At the DFT (r2SCAN) level, a (11-20)-oriented rhombohedral ordered InP0.8As0.2 surface [R-3m] (3.9 Å film) shows a specific surface energy of 0.52 J m⁻².
According to optB88-vdW, a (001)-oriented tetragonal SnCdK2S4 surface [I-42m] (16.8 Å film) has a CBM depth below vacuum of 5.65 eV.
At the hybrid DFT (HSE06) level, tetragonal AgPd5Mn4 [P4/mmm] (remark: not the ground state) shows a DOS within ~0.4 eV of EF of 0.281 states/eV per atom, an electron spin polarization in an energy window around EF of -19.58 % and a largest local spin magnetic moment μ_spin of 4.471 μ_B.
According to rVV10, a neutral Ti-site vacancy in trigonal TiHf2Te6 [P-3m1] (36-atom cell) (remark: doubtful: the average over energy may be far from the value at the Fermi level itself, and can even change the other way) has a DOS within ~0.4 eV of EF of 0.376 states/eV per atom.